Calculated properties

Mo6V3Nb2 (C2/m) / r²SCAN / bulk modulus 232 GPa
Al2Pd2Mg (P4/mbm) / r²SCAN / reflectance (450 nm) 56 % / reflectance (550 nm) 56 % / reflectance (633 nm) 53 % / reflectance (650 nm) 52 %
CsNiPu2S4 (Cmcm) / r²SCAN / states at the Fermi level per eV per atom of its element (Ni 3d) 1.15 / states at the Fermi level per eV per atom of its element (Pu 6d) 0.083 / states at the Fermi level per eV per atom of its element (Pu 5f) 0.51 / states at the Fermi level per eV per atom of its element (S 3p) 0.066
Sr2NiTiO6 (Fm-3m) / r2SCAN+U / elastic constant (C11) 332 GPa / elastic constant (C12) 111 GPa / elastic constant (C44) 124 GPa
ordered La3GeTe0.5Se1.5 (C2/m) / r2SCAN+rVV10 / colour CIELAB (L*) 60 / colour CIELAB (a*) 2 / colour CIELAB (b*) 0.00 / colour CIELAB (C*) 2
Ti2CaO5 (C2) / r²SCAN / electron density of states mass 1.4 m_e / effective density of conduction states at 300 K 4.2e+19 per cm³ / distance to the next conduction band 0.11 eV / hole mass 6.3 m_e / hole density of states mass 8.0 m_e / effective density of valence states at 300 K 5.7e+20 per cm³
Au3AgCa2 (Cm) / r²SCAN / nearest neighbours (Ag–Au) 2.71 Å / nearest neighbours (Au–Au) 2.73 Å / nearest neighbours (Ca–Au) 3.13 Å
BiY8Sb3Te4 (R-3m) / r2SCAN+rVV10 / states at the Fermi level per eV per atom of its element (Te 5p) 0.075
Pt2Mg (C2/m) / r²SCAN / volume 15 Å³ per atom
SrLaAg10 (Pmmm) / r²SCAN / width of hyperbolic range 0.00 eV / mean interband ε2 from 800 to 2500 nm 34
UCaNa2O4 (P2/m) / r2SCAN+U shifted to the HSE06 gap / refractive index at long wavelengths 1.89 / electronic permittivity 3.57 / refractive index at 589 nm 1.96 / birefringence at long wavelengths 0.184 / birefringence at 589 nm 0.281 / onset of direct absorption at 1 per μm 2.70 eV
RhCrTaTi (F-43m) / r²SCAN / unscreened plasma energy of free electrons 2.97 eV / lowest plasmon 10.54 eV / sunlight absorbed by an opaque piece 37 % / daylight through a 10 nm film 8 % / mean interband ε2 from 800 to 2500 nm 49